Compound, Space group, Method, Result
C8H14O12Sr2, "P21/c, #14", r2SCAN+rVV10, C11 66.3 GPa; C12 24.0 GPa; C13 34.1 GPa; C22 62.4 GPa; C23 24.9 GPa; C33 86.1 GPa
LaAu3Al4, "P4/mmm, #123", r2SCAN, atomic volume 19.9 Å³/atom
Cs2Li2PuS4, "C2/m, #12", r2SCAN+rVV10, size of the Li NMR quadrupolar coupling C_Q 0.056 MHz; highest Li NQR frequency 0.031 MHz
Li2PbGeS4, I-42m, r2SCAN shifted to the HSE06 gap with spin–orbit coupling, refractive index perpendicular to the c axis at 589 nm 3.06; index of refraction along c at a wavelength of 589 nm 2.95
Sr2PtSbO6, "C2/m, #12", r2SCAN, average Bader charge of Sr 1.63 e; average Bader charge of Pt 1.14 e; average Bader charge of Sb 2.99 e; average Bader charge of O -1.23 e
C13H13CuN3O3, P21, r2SCAN+rVV10, a-axis electron effective mass 1.8 m0; m_e*[010] 5.2 m0
Ba2IBrF2, "P4mm, #99", r2SCAN+rVV10, average Bader charge of Ba 1.63 e; average Bader charge of I -0.74 e; average Bader charge of Br -0.79 e; average Bader charge of F -0.86 e
pyrochlore Lu2V2O7, "Fd-3m, #227", r2SCAN+U, Lu 5d PDOS per atom integrated over occupied states 1.1; DOS-weighted average of E − E_VBM over occupied Lu 5d states -4.29 eV; Lu 4f PDOS per atom integrated over occupied states 14; DOS-weighted average of E − E_VBM over occupied Lu 4f states -3.15 eV; V 3d PDOS per atom integrated over occupied states 2.9; DOS-weighted average of E − E_VBM over occupied V 3d states -3.45 eV
CdSn2F6, "P-1, #2", r2SCAN+rVV10, calculated direct band gap 3.23 eV; calculated band gap including spin-orbit coupling 3.17 eV
YSc2Cu2, "Cmcm, #63", r2SCAN, N_4d(E_F) of Y in states/(eV·Y atom) 0.93; N_3d(E_F) of Sc in states/(eV·Sc atom) 1.13; N_3d(E_F) of Cu in states/(eV·Cu atom) 0.12
AgC5O3NH4S, "C2, #5", r2SCAN+rVV10 shifted to the HSE06 gap, long-wavelength refractive index 1.82; electronic dielectric constant 3.32; 589 nm refractive index 1.86; long-wavelength Δn 0.228; birefringence at a wavelength of 589 nm 0.258; Abbe value 28
MnTiTe3, R-3, r2SCAN+rVV10, calculated band gap including spin-orbit coupling 0.00 eV
Sc8As4PS3, "R-3m, #166", r2SCAN, nearest-neighbour bond length d(Sc–P) 2.65 angstrom; nearest-neighbour bond length d(Sc–As) 2.68 angstrom; nearest-neighbour bond length d(Sc–S) 2.68 angstrom
AgBiTe2, R-3m, r2SCAN+rVV10, average Bader charge of Ag 0.24 e; average Bader charge of Bi 0.76 e; average Bader charge of Te -0.50 e
EuICl, "Pnma, #62", r2SCAN+rVV10 shifted to the HSE06 gap, long-wavelength refractive index 2.00; electronic dielectric constant 3.99; 589 nm refractive index 2.05; long-wavelength Δn 0.030; birefringence at a wavelength of 589 nm 0.035; Abbe value 25
Ba8IrAg2, "C2/m, #12", r2SCAN+rVV10, atomic volume 49.8 Å³/atom
In3NpF7, "Cm, #8", r2SCAN, nearest-neighbour bond length d(Np–F) 2.13 angstrom; nearest-neighbour bond length d(In–F) 2.33 angstrom
NaAgPuCl5, "C2/c, #15", r2SCAN+U, E_above_hull 62 meV/atom; mass per unit volume 3.86 g/cm³
YMgFe, "Cmcm, #63", r2SCAN, magnetization M 0.00 Bohr magnetons per atom
C24H24F6PS16, "P-1, #2", r2SCAN+rVV10, interband contribution to ε_2 at 3 eV 1.2; interband contribution to ε_2 at 5 eV 1.9
La3IrPt2Zn3, "P-62m, #189", r2SCAN, La 5d PDOS per atom integrated over occupied states 2.4; La 5d-band center vs. E_F (occupied states) -2.78 eV; La 4f PDOS per atom integrated over occupied states 0.2; La 4f-band center vs. E_F (occupied states) -2.31 eV; Ir 5d PDOS per atom integrated over occupied states 8.4; Ir 5d-band center vs. E_F (occupied states) -2.36 eV
CaPdP2O7, "Imma, #74", r2SCAN, "pressure coefficient of the band gap dE_g/dP -27.1 meV/GPa; calculated volumetric deformation potential of the energy gap 2.05 eV; calculated direct band gap deformation potential ∂E_g,dir/∂ln V 2.00 eV; bulk modulus (K) 75.6 GPa"
Sc5AuZn4, "P4/mmm, #123", r2SCAN, plasma frequency 4.03 eV; RMS Fermi velocity 4.06 ×10⁵ m/s; ρλ 13.2 ×10⁻¹⁶ Ω m²; lowest plasma frequency ω_p 3.46 eV; highest plasma frequency ω_p in any direction 4.28 eV; resistivity × MFP along the best axis 11.7 ×10⁻¹⁶ Ω m²
Y2RhIr4B4, Fmmm, r2SCAN, Y 4d PDOS per atom integrated over occupied states 2.0; Y 4d-band center vs. E_F (occupied states) -3.37 eV; Rh 4d PDOS per atom integrated over occupied states 8.2; Rh 4d-band center vs. E_F (occupied states) -3.71 eV; Ir 5d PDOS per atom integrated over occupied states 7.8; Ir 5d-band center vs. E_F (occupied states) -4.22 eV
LiCoMnO4, "Imma, #74", r2SCAN+U shifted to the HSE06 gap, RI at 589 nm (along a) 2.38; refractive index along the b axis at 589 nm 2.45; index of refraction along c at a wavelength of 589 nm 2.45
CaYCo4, "F-43m, #216", r2SCAN, μ_0M_s 0.62 T; spin polarization of the density of states at the Fermi level -81 %
Sr2Pt4AuSi3, P-4m2, r2SCAN, atomic volume 19.2 Å³/atom
Sr3Cd8Ge4, I4/mmm, r2SCAN, atomic volume 24.4 Å³/atom
LiAgSn2Br6, "R3, #146", r2SCAN, non-SOC r2SCAN band gap 2.98 eV
Zr8C2O, "C2/m, #12", r2SCAN, mass per unit volume 6.40 g/cm³
RaCaGe, P4/nmm, r2SCAN, E_above_hull 0.0 meV/atom; atomisation energy per atom 3.12 eV per atom; mass per unit volume 5.25 g/cm³; E_form (SOC) -0.649 eV per atom
SrScSi4, Pbam, r2SCAN, volume-normalized absorption cross section of a small nanosphere in water (400–700 nm) 20 μm²/μm³; volume-normalized absorption cross section of a small nanosphere in water (700–1350 nm) 5.4 μm²/μm³